compound & symmetry & case & theory & density of states within about 0.4 eV of the Fermi energy [states/eV per atom] & spin polarization near the Fermi level [%] & total spin magnetic moment of the cell [μ_B] & maximum spin magnetic moment on a single atom [μ_B] \\
\hline
Cs$_{2}$KNiF$_{6}$ (cesium potassium nickel fluoride) & Fm$\bar{3}$m & Ba substitutional on Cs, 1 in 8 & OFR2 & 0.310 & 78.72 & 5.002 & 1.062 \\
EuPt4In & F-43m & La substituting for Eu, 1 in 4 & DFT (r2SCAN) & 1.118 & 67.96 & 20.04 & 6.725 \\